Calculated properties

| compound | space group | system | method | surface energy [J m⁻²] |
|---|---|---|---|---|
| Na2CdCl4 | Pbam | (010) surface, 17.7 Å film | PBEsol | 0.24 |